When In<sub>8</sub>As<sub>7</sub>Sb in No. 115 is calculated with hybrid DFT (HSE06), the electron effective mass m* is 0.02 m₀.